HfNi₆Ge₃Si₃ (P6̄m2, no. 187), biaxially strained by -1.5% in the (0001) plane by DFT (PBEsol) => out-of-plane strain normal to (0001) 0.866 %
Mg₃CdZn₂O₆ (P3m1, no. 156), biaxially strained by +1% in the (0001) plane by DFT (PBE) => out-of-plane strain normal to (0001) -1.032 %
Ca₆MgTl (R3̄m, no. 166), biaxially strained by -3% in the (0001) plane by r2SCAN meta-GGA => out-of-plane strain normal to (0001) 1.056 %
rhombohedral elemental antimony, biaxially strained by +1% in the (0001) plane by DFT (PBE) => out-of-plane strain normal to (0001) -1.074 %
SnGe₂Se₃ (P3̄m1, no. 164), biaxially strained by +1% in the (0001) plane by DFT (PBEsol) => out-of-plane strain normal to (0001) -0.917 %
quartz (silicon(IV) oxide) (P3₂21, no. 154), biaxially strained by +2.4% in the (0001) plane by DFT (PBE) => out-of-plane strain normal to (0001) -0.344 %
ScTiBiAlO₆ (R3, no. 146), biaxially strained by +1.6% in the (0001) plane by DFT (PBEsol) => out-of-plane strain normal to (0001) -1.474 %
ordered In₀.₂₅Ga₀.₇₅N (P3m1, no. 156), biaxially strained by +1% in the (0001) plane by DFT (PBE) => out-of-plane strain normal to (0001) -0.504 %
silicon dicarbide (SiC₂) (P3̄m1, no. 164), biaxially strained by +1% in the (0001) plane by DFT (PBEsol) => out-of-plane strain normal to (0001) -0.243 %
Rb₂Sn₂O₃ (R3̄m, no. 166), biaxially strained by +1% in the (0001) plane by DFT (PBE) => out-of-plane strain normal to (0001) -0.224 %
ordered AlP₀.₅As₀.₅ (R3m, no. 160), biaxially strained by +0.75% in the (0001) plane by DFT (PBE) => out-of-plane strain normal to (0001) -0.369 %
PbZnBiCl (P-6m2), +1% biaxial strain in the (0001) plane by rev-vdW-DF2 => out-of-plane strain normal to (0001) -0.295 %
ordered GaSb₀.₅As₀.₅ (P3m1, no. 156), biaxially strained by +1% in the (0001) plane by DFT (PBE) => out-of-plane strain normal to (0001) -0.421 %
InScMn2O6 (P-3m1), -1.2% biaxial strain in the (0001) plane by DFT (PBEsol) => out-of-plane strain normal to (0001) 1.165 %
In2SeS (P-6m2), +2% biaxial strain in the (0001) plane by PBE+D3(BJ) => out-of-plane strain normal to (0001) -1.452 %
CdZn₄S₄Te (R3m, no. 160), biaxially strained by -1% in the (0001) plane by DFT (PBE) => out-of-plane strain normal to (0001) 0.626 %
Cd4Zn2SSe5 (P3m1), -0.5% biaxial strain in the (0001) plane by r2SCAN meta-GGA => out-of-plane strain normal to (0001) 0.390 %
HfZrCN (P6̄m2, no. 187), biaxially strained by -1% in the (0001) plane by DFT (PBE) => out-of-plane strain normal to (0001) 0.388 %
Ga₂AsBr (R3m, no. 160), biaxially strained by -1% in the (0001) plane by rev-vdW-DF2 => out-of-plane strain normal to (0001) 0.657 %
BaSr2Ti3O9 (P-3m1), +2.25% biaxial strain in the (0001) plane by DFT (PBEsol) => out-of-plane strain normal to (0001) -1.308 %
2H-gallium monosulfide, biaxially strained by -1% in the (0001) plane by PBE+D3(BJ) => out-of-plane strain normal to (0001) 0.531 %
bismuth nickel oxide (BiNiO₃) (R3c, no. 161), biaxially strained by -0.5% in the (0001) plane by DFT (PBEsol) => out-of-plane strain normal to (0001) 0.566 %
WMoS₂Te₂ (P6̄m2, no. 187), biaxially strained by +3% in the (0001) plane by PBE+D3(BJ) => out-of-plane strain normal to (0001) -1.336 %
ordered Sn₀.₅Ge₀.₅ (R3̄m, no. 166), biaxially strained by +3% in the (0001) plane by r2SCAN meta-GGA => out-of-plane strain normal to (0001) -1.530 %
rhenium(VI) oxide (ReO₃) (P6₃22, no. 182), biaxially strained by +1.5% in the (0001) plane by DFT (PBEsol) => out-of-plane strain normal to (0001) -1.076 %
Zr₃Si₃N₈ (R3, no. 146), biaxially strained by +2.4% in the (0001) plane by DFT (PBEsol) => out-of-plane strain normal to (0001) -1.153 %
Cu₂InGaO₄ (P3̄m1, no. 164), biaxially strained by -2.4% in the (0001) plane by DFT (PBE) => out-of-plane strain normal to (0001) 1.244 %
Al₂InGaO₆ (R3, no. 146), biaxially strained by -1% in the (0001) plane by DFT (PBE) => out-of-plane strain normal to (0001) 0.643 %
Ge₇C (P3m1, no. 156), biaxially strained by +0.8% in the (0001) plane by r2SCAN meta-GGA => out-of-plane strain normal to (0001) -0.205 %
In₄GaAlAs₆ (P3m1, no. 156), biaxially strained by +2.4% in the (0001) plane by DFT-LDA => out-of-plane strain normal to (0001) -1.499 %
WMoSTe3 (P3m1), +2.4% biaxial strain in the (0001) plane by rev-vdW-DF2 => out-of-plane strain normal to (0001) -1.312 %
Ge₂SbScTe₅ (P3m1, no. 156), biaxially strained by +2.4% in the (0001) plane by rVV10 => out-of-plane strain normal to (0001) -1.918 %